Calculated properties

- PdInF6 in P-1: SevenNet-0 (machine-learned potential) ΔE_f -1.8 eV atom⁻¹
- zinc-blende TaC: mBEEF ΔE_f -0.1 eV atom⁻¹; vs measured: TaC (face-centred cubic, Fm-3m): formation enthalpy = -144.8 kJ/mol
- MnRh5Cu2 in I4/mmm: PBEsol ΔE_f 0.0 eV atom⁻¹
- Hg₃SeTe₂ in #5: LDA ΔE_f -0.1 eV atom⁻¹
- ZrSiC₂ in #26: PET-MAD-S 1.6 (machine-learned potential) ΔE_f -0.2 eV atom⁻¹
- Pd₄RuSc₅ in #123: HSE06 ΔE_f -1.0 eV atom⁻¹
- ZnNi₂Sc in #123: HSE06 ΔE_f -0.4 eV atom⁻¹
- La2O2Cl5 in Cmmm: PBEsol ΔE_f -1.7 eV atom⁻¹
- Ti3NbC3 in Cmcm: revTPSS (remark: doubtful: it includes the strain energy of another functional's geometry) ΔE_f -0.8 eV atom⁻¹
- MnLi₂Cl₄ in #121: PBEsol ΔE_f -1.5 eV atom⁻¹
- TcCsF₆ in #166: LDA ΔE_f -2.6 eV atom⁻¹
- CdIn7 in Fm-3m: PBEsol ΔE_f 0.0 eV atom⁻¹
- Hg₃S₂Se in #115, P4̄m2 ordering, 22% unlike pairs: r2SCAN ΔE_f -0.2 eV atom⁻¹
- Au₂KPSe₄ in #23: WC (remark: doubtful: it includes the strain energy of another functional's geometry) ΔE_f -0.3 eV atom⁻¹
- CrTe₂F in #166: HSE06 (remark: doubtful: it includes the strain energy of another functional's geometry) ΔE_f -0.6 eV atom⁻¹
- Al4NP2As in P3m1: SG4 ΔE_f -0.4 eV atom⁻¹